According to PBEsol+SOC, Nb replacing Mg in AlB2-type magnesium diboride in P6/mmm, no. 191 (x_Nb = 25%) has a density of states within about 0.4 eV of the Fermi energy of 0.287 states/eV per atom.
According to DFT-r2SCAN, CaAgAuGeS4 in C2 has a theoretical density of 4.916 g/cm^3, a nearest-neighbor distance averaged over all atoms of 2.347 Å, an average bond length from Ag to its 5 closest atoms of 2.747 Å and an average bond length from Au to its 5 closest atoms of 2.793 Å.
According to DFT-r2SCAN, the (10-10) Al3 Ir2 Pd1 Zr3 surface in P-62m, no. 189 (film 12.3 angstroms in thickness) has an electron work function of 3.97 eV.
According to DFT (LDA), a two-dimensional (2D) nanosheet of ordered Hf0.5Zr0.5S3 (remark: doubtful) has an electron affinity (EA) of 5.21 eV.